MACE-MPA-0 (machine-learned potential) run on MgTiIrRh [No. 216], neutral Ir_{Mg} defect, pure-element reservoirs, 32-atom supercell finished: E_form = 2.08 eV
DFT (r2SCAN) run on alpha-quartz SiO2 [P3221], Sn substituting for Si, 1 in 9 finished: ΔE_sub = 5.00 eV
hybrid DFT (HSE06) run on Zn2Mo3O8 [P63mc], As substituting for O (next to 2 Mo and 1 Zn), 1 in 16 finished: computed occupied-unoccupied gap = 0.000 eV
DFT (r2SCAN) run on CrMo2WPt4Pd4 [Pmm2] (remark: doubtful: it includes the strain energy of another functional's geometry) finished: E_form = -0.20 eV per atom
hybrid DFT (HSE06) run on YCuAl [No. 189] finished: computed band gap = 0.00 eV
DFT (PBEsol) run on Ag2Zn2TeO6 [C2/m] finished: S-wave velocity of the polycrystalline material = 2.012 km s⁻¹, elastic-constant Debye temperature T_D = 280.4 K
DFT-LDA run on Sn2Ge3C [Imm2] finished: bulk modulus B_0 = 75 GPa
DFT (r2SCAN) run on GaAl3AsP2Bi [Cm] finished: S-wave velocity of the polycrystalline material = 3.103 km s⁻¹, elastic-constant Debye temperature T_D = 357.7 K
DFT (r2SCAN) run on MgSnZn₂O₄ [No. 8] finished: computed width of the largest electronic gap close to E_F = 1.641 eV, computed occupied-unoccupied gap = 1.641 eV
AM05 run on Ti₂NbMo₅ [No. 139], neutral Nb_{Mo} defect (next to 8 Mo), 32-atom simulation cell finished: D(E) averaged from about 0.4 eV below to about 0.4 eV above E_F = 1.043 states/eV per atom
DFT (r2SCAN) run on Ti₂CrIr [No. 123], Ag_{Ir} defect, site fraction 1/8 finished: electron spin polarization in an energy window around E_F = -57.95 %, maximum site-projected spin moment = 1.834 μ_B
DFT (PBEsol) run on Ag₂BiSbSe₄ [No. 74], I_{Se} defect (next to 3 Ag, 1 Bi and 2 Sb), site fraction 1/16 finished: ΔE_sub = 0.42 eV
hybrid DFT (HSE06) run on CaTi2O4-type magnesium aluminate, P_{Mg} defect, doped with 16.7% phosphorus finished: computed width of the largest electronic gap close to E_F = 2.448 eV, computed occupied-unoccupied gap = 2.448 eV, total spin magnetic moment of the cell = 1 μ_B, maximum site-projected spin moment = 0.263 μ_B
DFT (r2SCAN) run on ScCoBN(100) slab [No. 129], 8.2 Å thin film finished: mean NN distance = 1.768 Å, film thickness measured between the outermost atomic centers = 6.802 Å, separation of the closest pair of atoms = 1.408 Å
DFT (PBEsol) run on Hf₆Zr₂CN₇ [No. 47] finished: D(E) averaged from about 0.4 eV below to about 0.4 eV above E_F = 0.274 states/eV per atom
DFT (PBEsol) run on CoPtGe₄(112̄0) slab [No. 166], 6.1 Å thin film finished: work function Φ = 4.71 eV